Q: What does r²SCAN ΔSCF on r²SCAN+rVV10 geometries give for a Si atom (bonded to 2 N and 2 C) of intact adsorbed SiMe2(NMe2)2 on pristine Co(0001) (surface concentration Γ = 1.19 nm⁻²) (remark: not checked against measurements)?
A: The initial-state part of the Si 2p3/2 shift (relative to Si bonded to 2 N and 2 C in gaseous SiMe2(NMe2)2, after adding the adsorbate-free surface's work function) is 2.69 eV.

Task: estimate the r²SCAN ΔSCF on r²SCAN+rVV10 geometries result for a Si atom (in H2ISi; bonded to 2 H and I, and to Ge of the surface) of reacted SiH2I2 (split into H2ISi (on Ge and Si) and I (on Si)) on clean p(2×2)-reconstructed Si0.5Ge0.5(100) surface with asymmetric dimers (surface concentration Γ = 0.82 nm⁻²) (remark: its lab check passed, but had no case like this; one random arrangement of the alloy; other products may be lower).
Answer: initial-state part of the Si 2p3/2 shift (relative to the substrate's own line) 1.08 eV